Computed values

Task: estimate the r²SCAN result for Sc4In3N7 [R3m, #160].
Answer: directionally averaged hole effective mass (harmonic mean) 0.432 m_e

Task: estimate the PBEsol result for Tl3TaTe4 [I-43m] (remark: doubtful).
Answer: directionally averaged hole effective mass (harmonic mean) 0.496 m_e

Task: estimate the BLYP+D3(BJ) result for Rb2PI5 [I4mm, #107] (remark: doubtful).
Answer: directionally averaged hole effective mass (harmonic mean) 1.014 m_e

Task: estimate the TM result for CsRbK2BeAs2 [R3m, #160].
Answer: directionally averaged hole effective mass (harmonic mean) 1.567 m_e

Task: estimate the PBEsol result for AlGaS2Te [Cc, #9] (remark: doubtful).
Answer: directionally averaged hole effective mass (harmonic mean) 1.717 m_e

Q: What does r²SCAN give for Zn2AlGa3O8 [R-3m, #166] (remark: doubtful)?
A: The directionally averaged hole effective mass (harmonic mean) is 1.808 m_e.

Q: What does TM give for TlInSeCl6 [I-4, #82] (remark: doubtful)?
A: The directionally averaged hole effective mass (harmonic mean) is 5.468 m_e.

Task: estimate the SG4 result for CsO4I [I4_1/amd, #141].
Answer: directionally averaged hole effective mass (harmonic mean) 4.695 m_e and highest phonon frequency at q = 0 for the cell used in the calculation 838.5 1/cm

Task: estimate the HSE06 result for Cs2Rb2TlBr5 [C2, #5] (remark: doubtful).
Answer: directionally averaged hole effective mass (harmonic mean) 1.502 m_e

Task: estimate the rVV10 result for Au2WS4 [I-42m, #121].
Answer: directionally averaged hole effective mass (harmonic mean) 0.635 m_e, GH 18.08 GPa, Young's modulus E in the Hill approximation 45.60 GPa, elastic modulus C11 100.7 GPa and elastic modulus C12 20.27 GPa

Q: What does PBEsol give for CsKAgAs [Ama2, #40]?
A: The directionally averaged hole effective mass (harmonic mean) is 2.166 m_e, the GH is 7.64 GPa, the Young's modulus E in the Hill approximation is 20.33 GPa, the highest phonon frequency at q = 0 for the cell used in the calculation is 223.3 1/cm, the mixing enthalpy with respect to Cmcm Cs2AgAs and Cmcm K2AgAs is 19.58 meV atom⁻¹ and the isotropic Poisson ratio (VRH) is 0.330.

Task: estimate the rev-vdW-DF2 result for Cs2PbZn2Se3S [Cm, #8].
Answer: directionally averaged hole effective mass (harmonic mean) 1.009 m_e

Q: What does r²SCAN give for LiInP [P-3m1, #164]?
A: The directionally averaged hole effective mass (harmonic mean) is 0.224 m_e.

Q: What does r²SCAN give for CdZnIn4O8 [F-43m, #216] (remark: doubtful)?
A: The directionally averaged hole effective mass (harmonic mean) is 2.893 m_e.

Q: What does PBEsol give for Cd6TeSe5 [Cm] (remark: doubtful: the gap is so narrow that the bands may be inverted)?
A: The directionally averaged hole effective mass (harmonic mean) is 0.133 m_e.

Task: estimate the MS-B86bl result for LiYAuGa [F-43m].
Answer: directionally averaged hole effective mass (harmonic mean) 0.272 m_e

Task: estimate the optB88-vdW result for Cs2Cd2SSe2 [C2/m, #12] (remark: doubtful).
Answer: directionally averaged hole effective mass (harmonic mean) 0.768 m_e

Task: estimate the PBEsol result for Cd3Mg2SeTe4 [I-4m2, #119].
Answer: directionally averaged hole effective mass (harmonic mean) 0.253 m_e, GH 13.60 GPa, Young's modulus E in the Hill approximation 36.73 GPa, elastic modulus C11 64.42 GPa and elastic modulus C12 26.19 GPa

Task: estimate the LDA result for ordered Rb0.5K1.5O [P-4m2, #115].
Answer: directionally averaged hole effective mass (harmonic mean) 2.825 m_e

Q: What does r²SCAN give for RbBaBi [P6_3/mmc, #194]?
A: The directionally averaged hole effective mass (harmonic mean) is 0.141 m_e.

Q: What does MS0 give for BSiAsN4 [R3, #146]?
A: The directionally averaged hole effective mass (harmonic mean) is 1.321 m_e.

Task: estimate the r²SCAN+D3(BJ) result for Au2Ga2SeS3 [Cm, #8].
Answer: directionally averaged hole effective mass (harmonic mean) 0.576 m_e, highest phonon frequency at q = 0 for the cell used in the calculation 377.1 1/cm and mixing enthalpy with respect to I-42m AuGaSe2 and I-42m AuGaS2 1.200 meV atom⁻¹

Q: What does HLE16 give for Al4PAs2Sb [R3m, #160]?
A: The directionally averaged hole effective mass (harmonic mean) is 0.317 m_e.

Task: estimate the r²SCAN result for Cd3HgS3Te [R3m].
Answer: directionally averaged hole effective mass (harmonic mean) 0.248 m_e

Q: What does mTASK give for Hf2ZrTiS8 [Pm, #6]?
A: The directionally averaged hole effective mass (harmonic mean) is 0.391 m_e.

Task: estimate the LDA result for LuTeH [P-6m2, #187].
Answer: directionally averaged hole effective mass (harmonic mean) 0.128 m_e, GH 68.57 GPa, Young's modulus E in the Hill approximation 162.9 GPa, elastic modulus C11 165.0 GPa, elastic modulus C12 43.06 GPa and elastic modulus C13 48.32 GPa

Task: estimate the r²SCAN result for YSc2In2N5 [C2/m, #12].
Answer: directionally averaged hole effective mass (harmonic mean) 0.668 m_e, GH 113.3 GPa, Young's modulus E in the Hill approximation 283.0 GPa, isotropic Poisson ratio (VRH) 0.249 and longitudinal wave velocity of the polycrystalline aggregate 7.328 km s⁻¹

Q: What does r²SCAN+D3(BJ) give for Rb2CsTcO4 [I-4, #82] (remark: doubtful)?
A: The directionally averaged hole effective mass (harmonic mean) is 5.073 m_e.

Task: estimate the PBEsol result for Ba2ZnO2Cl2 [C2/m, #12] (remark: doubtful).
Answer: directionally averaged hole effective mass (harmonic mean) 2.709 m_e

Q: What does PBEsol give for Ga3BP4 [R3m, #160]?
A: The directionally averaged hole effective mass (harmonic mean) is 0.230 m_e, the GH is 60.17 GPa, the Young's modulus E in the Hill approximation is 149.3 GPa, the elastic modulus C11 is 174.1 GPa and the elastic modulus C12 is 55.10 GPa.

Q: What does r²SCAN give for LiKAl2S4 [I-4, #82] (remark: doubtful)?
A: The directionally averaged hole effective mass (harmonic mean) is 2.593 m_e.

Q: What does rVV10 give for Zr3PtS4Se4 [P3m1, #156]?
A: The directionally averaged hole effective mass (harmonic mean) is 0.529 m_e and the highest phonon frequency at q = 0 for the cell used in the calculation is 301.0 1/cm.